AlGaCu2Te4 in I-4 / DFT (r2SCAN) / ρ_calc 5.57 g/cc / energy relative to the most stable decomposition products 1 meV per atom / cohesion energy 3.30 eV atom⁻¹
IrLa3C4 in C2/m / r2SCAN+rVV10 / ρ_calc 7.65 g/cc / energy relative to the most stable decomposition products -7 meV per atom / cohesion energy 6.83 eV atom⁻¹ / density of states at the Fermi level 0.19 per eV per atom
HfAg2Rb2Te4 in P42/mcm / DFT (r2SCAN) / ρ_calc 5.57 g/cc / energy relative to the most stable decomposition products -18 meV per atom / cohesion energy 3.41 eV atom⁻¹
Pa2Ni9P in Pmmm / DFT (r2SCAN) / ρ_calc 10.86 g/cc / energy relative to the most stable decomposition products -6 meV per atom / cohesion energy 5.33 eV atom⁻¹ / density of states at the Fermi level 0.59 per eV per atom
sodium cerate (Na2CeO3) in C2/c / DFT (r2SCAN) / ρ_calc 4.55 g/cc / energy relative to the most stable decomposition products -75 meV per atom / cohesion energy 5.11 eV atom⁻¹
Na2Dy2Cu4Sc2S9 in C2/m / DFT (r2SCAN) / ρ_calc 4.53 g/cc / energy relative to the most stable decomposition products 5 meV per atom
La29As24Te4Se3 in C2/m / r2SCAN+rVV10 / ρ_calc 5.92 g/cc / energy relative to the most stable decomposition products 25 meV per atom / cohesion energy 5.44 eV atom⁻¹ / density of states at the Fermi level 0.09 per eV per atom
Os3As2S4 in P21/c / DFT (r2SCAN) / ρ_calc 9.60 g/cc / energy relative to the most stable decomposition products 82 meV per atom / cohesion energy 5.03 eV atom⁻¹
ordered AlSb0.375As0.625 in P-42m / r2SCAN+rVV10 / ρ_calc 3.96 g/cc / energy relative to the most stable decomposition products 33 meV per atom / cohesion energy 3.79 eV atom⁻¹
Zr2CN4 in Immm / DFT (r2SCAN) / ρ_calc 3.93 g/cc / cohesion energy 6.70 eV atom⁻¹
Pb2Ni5Ta in I4/mmm / DFT (r2SCAN) / ρ_calc 10.91 g/cc / cohesion energy 4.72 eV atom⁻¹ / density of states at the Fermi level 0.428 per eV per atom
La32O31Se8S16F in Pmm2, no spin / DFT (r2SCAN) / ρ_calc 5.61 g/cc / cohesion energy 6.36 eV atom⁻¹
Ir2SrSiAs in P4/mmm / DFT (r2SCAN) / ρ_calc 10.05 g/cc / energy relative to the most stable decomposition products 30 meV per atom / cohesion energy 5.55 eV atom⁻¹ / density of states at the Fermi level 0.35 per eV per atom
Co2Mg3F12 in P-421m / DFT (r2SCAN) / ρ_calc 3.58 g/cc / energy relative to the most stable decomposition products 16 meV per atom / cohesion energy 4.51 eV atom⁻¹
FeLaSi in P4/nmm / DFT (r2SCAN) / ρ_calc 5.97 g/cc / energy relative to the most stable decomposition products 62 meV per atom / cohesion energy 4.90 eV atom⁻¹ / density of states at the Fermi level 0.74 per eV per atom
sodium hafnate (Na2HfO3) in C2/m / DFT (r2SCAN) / ρ_calc 6.17 g/cc / energy relative to the most stable decomposition products -100 meV per atom / cohesion energy 5.69 eV atom⁻¹